{"compound": "V2OF5", "space_group": "P1", "method": "r²SCAN+U shifted to the HSE06 gap", "refractive index at 589 nm (nearly perpendicular to the bc plane)": 1.69, "refractive index at 589 nm (at 40° from b)": 1.71, "refractive index at 589 nm (at 41° from c)": 2.38}
{"compound": "VTiLi₂O₄", "space_group": "P2/m", "method": "r²SCAN+U shifted to the HSE06 gap", "refractive index at 589 nm (at 3° from a)": 3.79, "refractive index at 589 nm (nearly perpendicular to the ab plane)": 2.08, "refractive index at 589 nm (along b)": 3.29}
{"compound": "VKSbI₆", "space_group": "P312", "method": "r²SCAN+U+rVV10 shifted to the HSE06 gap", "refractive index at 589 nm (across c)": 2.53, "refractive index at 589 nm (along c)": 2.39}
{"compound": "chromium nitride", "space_group": "Cmcm", "method": "r²SCAN shifted to the HSE06 gap", "refractive index at 589 nm (along a)": 3.85, "refractive index at 589 nm (along b)": 3.80, "refractive index at 589 nm (along c)": 4.92, "experiment": "CrN (Fm-3m): refractive index = 2.466 (film, at 564 nm)"}
{"compound": "CsNa(ClO3)2", "space_group": "C2/c", "method": "r²SCAN shifted to the HSE06 gap", "refractive index at 589 nm (at 33° from c)": 1.46, "refractive index at 589 nm (at 53° from a)": 1.62, "refractive index at 589 nm (along b)": 1.62}
{"compound": "MgBa₃Ge₂", "space_group": "Ibam", "method": "r²SCAN shifted to the HSE06 gap", "refractive index at 589 nm (along a)": 4.29, "refractive index at 589 nm (along b)": 3.86, "refractive index at 589 nm (along c)": 3.96}
{"compound": "Rb3Bi2PuS6", "space_group": "C2/m", "method": "r²SCAN+rVV10 shifted to the HSE06 gap", "refractive index at 589 nm (perpendicular to the ab plane)": 2.29, "refractive index at 589 nm (along a)": 2.50, "refractive index at 589 nm (along b)": 2.50}
{"compound": "MnCoO₄", "space_group": "P-1", "method": "r²SCAN+U shifted to the HSE06 gap", "refractive index at 589 nm (at 51° from c)": 3.41, "refractive index at 589 nm (at 43° from c)": 4.10, "refractive index at 589 nm (at 34° from b)": 4.55}
{"compound": "RuKRb₂OF₅", "space_group": "I4mm", "method": "r²SCAN shifted to the HSE06 gap", "refractive index at 589 nm (across c)": 1.53, "refractive index at 589 nm (along c)": 1.69}
{"compound": "ZrO₅Se", "space_group": "C2/c", "method": "r²SCAN shifted to the HSE06 gap", "refractive index at 589 nm (perpendicular to the bc plane)": 1.75, "refractive index at 589 nm (along b)": 1.77, "refractive index at 589 nm (along c)": 2.01}
{"compound": "Li2CaPuO6", "space_group": "R-3", "method": "r²SCAN shifted to the HSE06 gap + spin-orbit coupling", "refractive index at 589 nm (across c)": 3.20, "refractive index at 589 nm (along c)": 2.31}
{"compound": "lithium gallate", "space_group": "Pna2₁", "method": "r²SCAN shifted to the HSE06 gap", "refractive index at 589 nm (along a)": 1.75, "refractive index at 589 nm (along b)": 1.73, "refractive index at 589 nm (along c)": 1.75, "experiment": "refractive index = 1.7768 (single crystal, at 500 nm, middle principal value), refractive index = 1.7604 (single crystal, at 660 nm, greatest principal value)"}
{"compound": "SnMgLi₂Cl₆", "space_group": "R3", "method": "r²SCAN shifted to the HSE06 gap", "refractive index at 589 nm (across c)": 1.94, "refractive index at 589 nm (along c)": 1.93}
{"compound": "FeTiP₂O₈", "space_group": "P2₁/m", "method": "r²SCAN+U shifted to the HSE06 gap", "refractive index at 589 nm (along c)": 1.97, "refractive index at 589 nm (along b)": 2.09, "refractive index at 589 nm (along a)": 2.31}
{"compound": "Li2PbSnCl6", "space_group": "R3", "method": "r²SCAN+rVV10 shifted to the HSE06 gap", "refractive index at 589 nm (across c)": 2.07, "refractive index at 589 nm (along c)": 2.05}
{"compound": "NaZnPO4", "space_group": "I-4", "method": "r²SCAN shifted to the HSE06 gap", "refractive index at 589 nm (across c)": 1.55, "refractive index at 589 nm (along c)": 1.54}